First-principles data

[full matrix elements in PBEsol, on HSE06's bands] CuBSeS (space group Cc), carriers: holes: hole mobility calculated with full matrix elements = 690 cm²/Vs
[r²SCAN] ZrReSi (space group P-62m): magnetic moment = 0.00 Bohr magnetons per atom
[anisotropic Eliashberg theory in PBEsol] IrSi2 (space group Fm-3m): superconducting transition temperature from anisotropic Eliashberg theory = 3.7 K
[r2SCAN+rVV10 with independent particles and HSE06's gap] Ag2PdCl4 (space group P4/mmm): independent-particle electronic dielectric constant = 4.34, spread of the absorption onset energy E_onset between polarisations = 1.47 eV, theoretical maximum solar cell efficiency for a film 500 nm thick = 2.9 %, absorption coefficient at 589 nm = 0.00 per μm